Computed values

HSE06+D3 run on ordered Hf0.25Zr0.5Ti0.25S2 (space group P2, monoclinic), two-dimensional crystal, 2L finished: computed Eg = 1.56 eV
DFT (LDA) run on MgCuP (magnesium copper phosphide) (space group P6_3mc, hexagonal), (10-10)-oriented surface, t_film = 3.4 Å finished: computed Eg = 0.00 eV